Within HSE06+D3(BJ), PtTeSe4 (C2/m) is found to have a density of states N(E) averaged over approximately E_F ± 0.2 eV of 0.234 states/eV per atom. The (110) surface of BaVS3 (C2221) (22.9 Å film) was studied in DFT-r2SCAN (remark: doubtful: the result may have an error that comes from the set-up or the analysis), where its IP equals 3.80 eV. A neutral P vacancy (V_P) (site 3 of 4) in Ga3Al5P4As4 (R3m) (48-atom cell) was studied in DFT-HSE06, where its calculated largest gap near E_F equals 0.313 eV and its calculated HOMO-LUMO gap equals 0.000 eV. Within rev-vdW-DF2, a neutral Mg antisite on the Ru site (Mg_Ru) (4-fold site) in MgRu6As4 (P-6m2) (33-atom cell) is found to have a density of states N(E) averaged over approximately E_F ± 0.4 eV of 0.608 states/eV per atom. Ba2Ge2As3P (C2) was studied in DFT-PBEsol, where its G_Hill equals 19.13 GPa, its isotropic Young's modulus in the Voigt–Reuss–Hill (VRH) scheme equals 50.26 GPa, its frequency of the highest optical mode at Γ in the computed cell equals 357.2 cm⁻¹, its mixing energy relative to BaGeP2 and BaGeAs2 in the I-42d structure equals 1.591 meV/atom, its Poisson's ratio (Hill) equals 0.314 and its isotropic aggregate V_P equals 3.689 km/s. Within EAM (force field), W4Pt5Cu (P4/mmm) is found to have a G_Hill of 31.92 GPa, an isotropic Young's modulus in the Voigt–Reuss–Hill (VRH) scheme of 90.29 GPa, an elastic constant C11 of 265.3 GPa, an elastic constant C12 of 98.91 GPa, an elastic constant C13 of 159.2 GPa and an elastic constant C33 of 217.9 GPa. The (11-20) face of KZnP (P63/mmc) (8.1 Å film) was studied in DFT-HSE06, where its mean nearest-neighbour (NN) spacing equals 2.565 Å, its distance between the top and bottom atomic planes of the slab equals 6.926 Å and its min. internuclear distance equals 2.198 Å. A substitutional Ge impurity at the O site (Ge_O) (1-fold site) in orthorhombic V2O5 (Pmmn) (1 in 20) was studied in DFT-HSE06, where its calculated HOMO-LUMO gap equals 0.729 eV, its total spin moment m_s of the cell equals 4 Bohr magnetons and its largest local magnetic moment (spin contribution) equals 0.985 Bohr magnetons. Within r2SCAN+D3(BJ), a substitutional In impurity at the Cu site (In_Cu) (site 1 of 2) in Cu2ZnSnO4 (Pmm2) (1 in 8) is found to have a spin polarization around the Fermi energy of -24.11 %, a total spin moment m_s of the cell of 2.21 Bohr magnetons and a largest local magnetic moment (spin contribution) of 0.606 Bohr magnetons. MgZr3Ir2NiAlGa (Pm) was studied in DFT-HSE06, where its density of states N(E) averaged over approximately E_F ± 0.4 eV equals 0.464 states/eV per atom. A substitutional Co impurity at the Ni site (Co_Ni) (next to 11 Ni and 1 P) in Ni8P (I4/mmm) (1 in 24) was studied in DFT-r2SCAN, where its density of states N(E) averaged over approximately E_F ± 0.4 eV equals 0.974 states/eV per atom, its spin polarization around the Fermi energy equals -54.04 %, its total spin moment m_s of the cell equals 13.46 Bohr magnetons and its largest local magnetic moment (spin contribution) equals 1.913 Bohr magnetons. K3Ba6Bi2SbO3 (C2/m) was studied in optPBE-vdW (remark: doubtful: it includes the strain energy of another functional's geometry), where its mixing energy relative to KBa2BiO and KBa2SbO in the P4/mmm structure equals 0.374 meV/atom.